DFT results

[DFT (PBE)] Cu2H2OS (space group Pm), -1.6% biaxial strain in the (001) plane (remark: without LO-TO splitting): ω_max(Γ) = 3605 1/cm
[DFT (PBEsol)] Ga2AlAs3 (space group Imm2), +2% biaxial strain in the (001) plane, other dimensions held (remark: doubtful): elastic strain energy = 8.328 meV per atom
[PBE+U] Cu2Cr3NbO8 (space group P63mc): maximum local spin moment = 2.990 μB
[rVV10] B3N2P (space group P6_3/mmc): compression modulus = 97 GPa